DFT results

With PBEsol (partly with r2SCAN force constants) + T-matrix and Boltzmann transport, we obtain for H substituting for N (H_{N}) in beta-N4Si3 (threefold-axis N site (2c), charge state 0, off-site H configuration, defect density 1 × 10^20 cm^-3, isotropic average) (remark: the same calculation in r2SCAN missed its lab check; this method makes the pure crystal's conductivity far too high; rough, as an atom is too loosely held to be harmonic) a phonon thermal conductivity at room temperature with the defect's mass mismatch but unchanged force constants of 153 W m⁻¹ K⁻¹ and a lattice thermal conductivity at room temperature with defect scattering from force-constant changes only of 65.4 W m⁻¹ K⁻¹.
Calculations on the seventh transition state in the aqueous cleavage of the Si-N bond of Si(NH2)3-NHSiH3 (a cluster model of silicon nitride) by water (helped by H2SO4) (3 further explicit waters, etchant at 1 mol/L, its parts already together, associative path; at this point: Si-N breaks) with ωB97M-V/SMD//B3LYP-D4 yield a Si-N Wiberg bond order (bond to the leaving group) of 0.11, a charge of the central Si in Knizia's intrinsic atomic orbital scheme of 1.80 e and an IAO-derived partial atomic charge on the N being displaced of -1.02 e.
Calculations on a gallium–oxygen divacancy (Vac_{Ga}–Vac_{O}) in GaInO4Zn (P2/m, monoclinic) (Ga and Zn ordered in rows, charge 0, spin 1/2, on the O site with 2 Ga and 2 Zn at a mean 1.99 Å, about C1 symmetry, nucleus: Ga with 5 O at 1.88 to 2.12 Å, 3.86 Å from the atom with the most spin) with DD-PBE0 on HSE06 geometries (remark: the isotropic part lacks core polarization) yield an isotropic hyperfine parameter a(⁶⁹Ga) of -10.8 MHz and a b(⁶⁹Ga) (axial hf term, A∥ = a + 2b) of 1.46 MHz.
Calculations on the reaction C2H5S* + H2 → C2H6S + H* at a full inhibitor layer of diethyl sulfide (bound by Et2S → C2H5S* + C2H5*; 2.6 per nm²) on bare Mo(110) surface (surface cell area 1.54 nm²) with RPBE//r2SCAN+rVV10 (remark: r2SCAN+rVV10 missed its lab check on layers' densities and losses; the reference surface relaxed to a lower form) yield an E(adsorbed products) − E(separated reactants) of 0.69 eV, a net reaction energy with reactants and products at infinite separation of 0.85 eV and an energy cost of desorbing the volatile by-product of 0.16 eV.
Calculations on the gas-phase oxidative addition RhCp(CO) + CH3CH2I → Rh(C2H5)CpI(CO) with ωB97X-D3(BJ) yield an interatomic distance of the former C–I bond in the product of 3.28 Å, a MBO(C···I) for the cleaved bond in the product of 0.00, a r_Rh–C (new bond, product geometry) of 2.09 Å, a Mayer bond order of the product's new rhodium–carbon bond of 0.91, a r_Rh–I (new bond, product geometry) of 2.61 Å and a Mayer bond order of the product's new rhodium–iodine bond of 0.93.
Calculations on the gas-phase reaction ReMe(CO)5 → Re(CO)5 + Me with a collision-limit estimate on ωB97M-V//PBE0-D3(BJ) (remark: not checked against measurements) yield an upper bound on log10(k∞/s⁻¹) at 200 °C of -8.2, an upper bound on log10(k∞/s⁻¹) at 300 °C of -3.5 and an upper bound on log10(k∞/s⁻¹) at 400 °C of -0.3.
Calculations on the formation of the GeH2(SiH3)⁺/H⁻ ion pair in electron collisions with free GeH3(SiH3) molecules with PBE0-D3(BJ)//ωB97X-D3(BJ) (remark: not checked against measurements) yield a thermodynamic threshold energy at 0 K of 10.28 eV.
Calculations on the reaction Si3H8* + F* → SiH3SiH2SiH2* + HF* on Si-terminated NbSi2(10-12) with harmonic transition-state theory on r2SCAN+rVV10//rev-vdW-DF2 (remark: the same calculation in rev-vdW-DF2 missed its lab check on barriers; a lower path, on which other bonds change too, may exist; only an estimate, as no saddle converged) yield a log10 of the forward rate constant in site⁻¹ s⁻¹ at 200 °C and unit coverages of -5.7, a log10 of the forward rate constant in site⁻¹ s⁻¹ at 300 °C and unit coverages of -2.4, a log10 of the forward rate constant in site⁻¹ s⁻¹ at 400 °C and unit coverages of 0.0 and a log10 of the backward rate constant in site⁻¹ s⁻¹ at 300 °C and unit coverages of 3.9.